First-principles data

| crystal | symmetry | experimental value | theory | result |
|---|---|---|---|---|
| Rb3Ho3PaS8 | R-3m | - | r²SCAN+rVV10 shifted to the HSE06 gap | zero-frequency electronic refractive index 2.09; electronic part of the relative permittivity (εel) 4.35; refractive index n (λ = 589 nm) 2.22; zero-frequency electronic birefringence Δn(0) 0.124; refractive-index anisotropy at 589 nm 0.229; photon energy at which the direct absorption coefficient reaches 1 μm⁻¹ 2.07 eV |
| MgGaAlO₄ | P4₁22 | - | r²SCAN shifted to the HSE06 gap | zero-frequency electronic refractive index 1.75; electronic part of the relative permittivity (εel) 3.05; refractive index n (λ = 589 nm) 1.76; zero-frequency electronic birefringence Δn(0) 0.001; refractive-index anisotropy at 589 nm 0.001; reciprocal dispersive power 63 |
| C₂₂H₂₃ClN₂O₃ | P1 | - | r²SCAN+rVV10 shifted to the HSE06 gap | zero-frequency electronic refractive index 1.72; electronic part of the relative permittivity (εel) 2.95; refractive index n (λ = 589 nm) 1.75; zero-frequency electronic birefringence Δn(0) 0.123; refractive-index anisotropy at 589 nm 0.137; reciprocal dispersive power 34 |
| YNbRh₂Bi₂ | Pmn2₁ | - | r²SCAN shifted to the HSE06 gap | zero-frequency electronic refractive index 4.25; electronic part of the relative permittivity (εel) 18.1; refractive index n (λ = 589 nm) 5.87; zero-frequency electronic birefringence Δn(0) 0.028; refractive-index anisotropy at 589 nm 0.176; photon energy at which the direct absorption coefficient reaches 1 μm⁻¹ 1.50 eV |
| Ge₇Si₉ | P1 | - | r²SCAN shifted to the HSE06 gap | zero-frequency electronic refractive index 3.50; electronic part of the relative permittivity (εel) 12.2; refractive index n (λ = 589 nm) 4.10; zero-frequency electronic birefringence Δn(0) 0.008; refractive-index anisotropy at 589 nm 0.033; photon energy at which the direct absorption coefficient reaches 1 μm⁻¹ 2.35 eV |
| Na₂LiMnBr₆ | P1 | - | r²SCAN+U+rVV10 shifted to the HSE06 gap | zero-frequency electronic refractive index 2.25; electronic part of the relative permittivity (εel) 5.05; refractive index n (λ = 589 nm) 1.79; zero-frequency electronic birefringence Δn(0) 0.623; refractive-index anisotropy at 589 nm 0.929; photon energy at which the direct absorption coefficient reaches 1 μm⁻¹ 1.18 eV |
| Ca₂Ti₃O₈ | P6₃mc | - | r²SCAN shifted to the HSE06 gap | zero-frequency electronic refractive index 2.07; electronic part of the relative permittivity (εel) 4.27; refractive index n (λ = 589 nm) 2.13; zero-frequency electronic birefringence Δn(0) 0.196; refractive-index anisotropy at 589 nm 0.222; reciprocal dispersive power 23 |
| Na3Ba3SbAs2 | P-62m | - | r²SCAN+rVV10 shifted to the HSE06 gap | zero-frequency electronic refractive index 2.81; electronic part of the relative permittivity (εel) 7.92; refractive index n (λ = 589 nm) 3.47; zero-frequency electronic birefringence Δn(0) 0.003; refractive-index anisotropy at 589 nm 0.292; photon energy at which the direct absorption coefficient reaches 1 μm⁻¹ 1.60 eV |
| YMoN3 | P21/m | - | r²SCAN shifted to the HSE06 gap | zero-frequency electronic refractive index 2.76; electronic part of the relative permittivity (εel) 7.59; refractive index n (λ = 589 nm) 3.11; zero-frequency electronic birefringence Δn(0) 0.211; refractive-index anisotropy at 589 nm 0.443; photon energy at which the direct absorption coefficient reaches 1 μm⁻¹ 1.98 eV |
| SmYS₂Cl₂ | Pmm2 | - | r²SCAN+rVV10 shifted to the HSE06 gap | zero-frequency electronic refractive index 2.10; electronic part of the relative permittivity (εel) 4.39; refractive index n (λ = 589 nm) 2.18; zero-frequency electronic birefringence Δn(0) 0.175; refractive-index anisotropy at 589 nm 0.221; reciprocal dispersive power 18 |
| C₁₅H₁₃FN₂O | C2 | - | r²SCAN+rVV10 shifted to the HSE06 gap | zero-frequency electronic refractive index 1.77; electronic part of the relative permittivity (εel) 3.15; refractive index n (λ = 589 nm) 1.83; zero-frequency electronic birefringence Δn(0) 0.121; refractive-index anisotropy at 589 nm 0.154; reciprocal dispersive power 20 |
| AlSeBr₇ | Pc | - | r²SCAN+rVV10 shifted to the HSE06 gap | zero-frequency electronic refractive index 2.10; electronic part of the relative permittivity (εel) 4.43; refractive index n (λ = 589 nm) 2.27; zero-frequency electronic birefringence Δn(0) 0.108; refractive-index anisotropy at 589 nm 0.134; reciprocal dispersive power 7.5 |
| KNd(CO3)2 | Pmn21 | - | r²SCAN shifted to the HSE06 gap | zero-frequency electronic refractive index 1.65; electronic part of the relative permittivity (εel) 2.72; refractive index n (λ = 589 nm) 1.67; zero-frequency electronic birefringence Δn(0) 0.032; refractive-index anisotropy at 589 nm 0.034; reciprocal dispersive power 59 |
| C₇H₈AgN₃O₄ | P-1 | - | r²SCAN+rVV10 shifted to the HSE06 gap | zero-frequency electronic refractive index 1.98; electronic part of the relative permittivity (εel) 3.93; refractive index n (λ = 589 nm) 2.21; zero-frequency electronic birefringence Δn(0) 0.743; refractive-index anisotropy at 589 nm 1.169; photon energy at which the direct absorption coefficient reaches 1 μm⁻¹ 2.52 eV |
| K₅CoO₂S | P4/mmm | - | r²SCAN+rVV10 shifted to the HSE06 gap | zero-frequency electronic refractive index 1.78; electronic part of the relative permittivity (εel) 3.16; refractive index n (λ = 589 nm) 1.91; zero-frequency electronic birefringence Δn(0) 0.085; refractive-index anisotropy at 589 nm 0.212; photon energy at which the direct absorption coefficient reaches 1 μm⁻¹ 2.36 eV |
| Y₂Ge₂O₇ | P-1 | Y2Ge2O7 (P41212): refractive index 1.84 | r²SCAN shifted to the HSE06 gap | zero-frequency electronic refractive index 1.84; electronic part of the relative permittivity (εel) 3.37; refractive index n (λ = 589 nm) 1.86; zero-frequency electronic birefringence Δn(0) 0.023; refractive-index anisotropy at 589 nm 0.024; reciprocal dispersive power 50 |
| Rb3Ba2PuO6 | C2/m | - | r²SCAN shifted to the HSE06 gap | zero-frequency electronic refractive index 1.83; electronic part of the relative permittivity (εel) 3.34; refractive index n (λ = 589 nm) 1.86; zero-frequency electronic birefringence Δn(0) 0.050; refractive-index anisotropy at 589 nm 0.055; reciprocal dispersive power 34 |
| Tl2GeO3 | Cmc21 | - | r²SCAN+rVV10 shifted to the HSE06 gap | zero-frequency electronic refractive index 2.27; electronic part of the relative permittivity (εel) 5.14; refractive index n (λ = 589 nm) 2.39; zero-frequency electronic birefringence Δn(0) 0.032; refractive-index anisotropy at 589 nm 0.037; reciprocal dispersive power 13 |
| Ga₂VCl₈ | C2/c | - | r²SCAN+U+rVV10 shifted to the HSE06 gap | zero-frequency electronic refractive index 1.78; electronic part of the relative permittivity (εel) 3.15; refractive index n (λ = 589 nm) 1.81; zero-frequency electronic birefringence Δn(0) 0.045; refractive-index anisotropy at 589 nm 0.051; reciprocal dispersive power 37 |
| CaYbBr₄ | Cmmm | - | r²SCAN shifted to the HSE06 gap + spin-orbit coupling | zero-frequency electronic refractive index 1.76; electronic part of the relative permittivity (εel) 3.11; refractive index n (λ = 589 nm) 1.81; zero-frequency electronic birefringence Δn(0) 0.044; refractive-index anisotropy at 589 nm 0.061; reciprocal dispersive power 14 |
| AgFeF5 | C2/c | - | r²SCAN+U shifted to the HSE06 gap | zero-frequency electronic refractive index 1.71; electronic part of the relative permittivity (εel) 2.91; refractive index n (λ = 589 nm) 1.77; zero-frequency electronic birefringence Δn(0) 0.318; refractive-index anisotropy at 589 nm 0.405; reciprocal dispersive power 13 |
| LiGdAuAl | F-43m | - | r²SCAN shifted to the HSE06 gap | zero-frequency electronic refractive index 4.75; electronic part of the relative permittivity (εel) 22.5; refractive index n (λ = 589 nm) 4.11; photon energy at which the direct absorption coefficient reaches 1 μm⁻¹ 0.93 eV; calculated absorption onset relative to the band gap 0.50 eV; photon energy at which the direct absorption coefficient reaches 10 μm⁻¹ 1.24 eV |
| Ba₂CuSi₂O₇ | P-42₁m | - | r²SCAN shifted to the HSE06 gap | zero-frequency electronic refractive index 1.68; electronic part of the relative permittivity (εel) 2.83; refractive index n (λ = 589 nm) 1.70; zero-frequency electronic birefringence Δn(0) 0.039; refractive-index anisotropy at 589 nm 0.051; reciprocal dispersive power 39 |
| CuCo₄InSe₈ | F-43m | - | r²SCAN shifted to the HSE06 gap | zero-frequency electronic refractive index 3.63; electronic part of the relative permittivity (εel) 13.2; refractive index n (λ = 589 nm) 5.11; photon energy at which the direct absorption coefficient reaches 1 μm⁻¹ 1.62 eV; calculated absorption onset relative to the band gap 0.74 eV; photon energy at which the direct absorption coefficient reaches 10 μm⁻¹ 1.91 eV |